DFT results

- zinc-blende CdS (F-43m), Rh on Cd's site: r2SCAN with HSE06 band edges (remark: such peaks were too low in GaN) luminescence peak if a centre of charge +1 captures an electron radiatively 1.04 eV
- GaAlSb2 (P-4m2), interstitial Mn, an ordered alloy: r2SCAN+rVV10 with HSE06 band edges (remark: a lower state may be missing; such peaks were too low in GaN) luminescence peak if a centre of charge +2 captures an electron radiatively 0.50 eV
- Al7BN8 (Cm), Co_{Al}, ordered-alloy cell, site 4b, N coordination number 4, mean interatomic distance to these N atoms 1.90 Å: r2SCAN with HSE06 band edges (remark: such peaks were too low in GaN; this method missed its lab check on levels) luminescence peak if a centre of charge 0 captures an electron radiatively 2.14 eV
- GaAl3P4 (P-43m), Si_{i}, ordered phase of the alloy: r2SCAN with HSE06 band edges (remark: a lower state may be missing; such peaks were too low in GaN) luminescence band maximum for radiative capture of a hole by the defect with charge 0 0.90 eV
- CdI2-type hafnium(IV) sulfide, Pt_{i}: r2SCAN+rVV10 with HSE06 band edges (remark: a lower state may be missing; such peaks were too low in GaN) luminescence peak if a centre of charge +2 captures an electron radiatively 0.70 eV
- zinc-blende BP (F-43m), Er on B's site: r2SCAN with HSE06 band edges (remark: not converged with the cell's size; such peaks were too low in GaN) luminescence peak if a centre of charge +1 captures an electron radiatively 1.40 eV
- InAlP2 (P-4m2), Co_{i}: r2SCAN with HSE06 band edges (remark: a lower state may be missing; such peaks were too low in GaN) luminescence band maximum for radiative capture of a hole by the defect with charge 0 1.30 eV